DFT results

Ce₂O₃ [P3̄m1] | DFT-PBE | spin moment of Ce 0.81 μB